DFT results

Crystal  Case  Functional  Remark  Result
clean (110) facet of W  reaction ZrCp(NMe2)3 → C11H22N3Zr* + H* (by C-H scission; ZrCp(NMe2)3 = (cyclopentadienyl)tris(dimethylamido)zirconium) at a full inhibitor layer of aniline (bound by aniline → C6H6N* + ½ H2; 2.0 per nm²), 1.48 nm² cell, gas at 10 Pa  transition-state theory on rev-vdW-DF2//r²SCAN+rVV10  not checked against measurements; assumes that the H is carried off; its electronic state is in doubt; with estimated vibrations  log10 of the net rate per site in s⁻¹, ignoring competing reactions (150 °C) -2.0; log10 of the net rate per site in s⁻¹, ignoring competing reactions (250 °C) -3.0; log10 of the net rate per site in s⁻¹, ignoring competing reactions (350 °C) -3.6
non-crystalline SiO2 with 4.1 surface OH groups per square nanometer  reaction [C2H3O2]* + Ru(dmbd)(CO)3 → [C2H3O2]Ru(dmbd)(CO)2* + CO (Ru(dmbd)(CO)3 = tricarbonyl(2,3-dimethylbutadiene)ruthenium) at a full inhibitor layer of acetic acid (bound by AcOH + OH* → C2H3O2* + H2O; 3.4 per nm²), 1.45 nm² cell, gas at 10 Pa  transition-state theory on HSE06-D3(BJ)//r²SCAN+rVV10  not checked against measurements; an unconfirmed saddle; one patch of a glass that a learned potential made; the slab has a lower form; with estimated vibrations  log10 of the net rate per site in s⁻¹, ignoring competing reactions (150 °C) -13.1; log10 of the net rate per site in s⁻¹, ignoring competing reactions (250 °C) -10.7; log10 of the net rate per site in s⁻¹, ignoring competing reactions (350 °C) -9.0
non-crystalline HfO2 with 6.7 surface OH groups per square nanometer  reaction O-H* + HfCp(NMe2)3 → O-Hf(C5H5)(NMe2)2* + HNMe2 (HfCp(NMe2)3 = (cyclopentadienyl)tris(dimethylamido)hafnium) at a full inhibitor layer of butyltrihydroxysilane (bound by Si(nBu)(OH)3 + OH* → SiC4H11O3* + H2O; 4.2 per nm²), 1.19 nm² cell, gas at 10 Pa  transition-state theory on r²SCAN+rVV10  not checked against measurements; from a constrained structure, not a true saddle; one patch of a glass that a learned potential made; the final products' energy is unknown; the reference layer relaxed to a lower form; with estimated vibrations  log10 of the net rate per site in s⁻¹, ignoring competing reactions (150 °C) -82.1; log10 of the net rate per site in s⁻¹, ignoring competing reactions (250 °C) -67.8; log10 of the net rate per site in s⁻¹, ignoring competing reactions (350 °C) -58.1
clean (0001) facet of Ru  reaction Si(OH)(OtBu)3 → Si(OtBu)3* + OH* (Si(OH)(OtBu)3 = tris(tert-butoxy)(hydroxy)silane), 1.01 nm² cell, gas at 10 Pa  transition-state theory on r²SCAN+rVV10  this method missed its lab check on sticking probabilities; a lower path may exist; crowded by its periodic images; the product can fall back, so it assumes a further step that takes 1 s; with estimated vibrations  log10 of the net rate per site in s⁻¹, ignoring competing reactions (150 °C) 1.5; log10 of the net rate per site in s⁻¹, ignoring competing reactions (250 °C) 1.8; log10 of the net rate per site in s⁻¹, ignoring competing reactions (350 °C) 0.9; log10 of the net rate per site in s⁻¹, ignoring competing reactions (450 °C) -1.2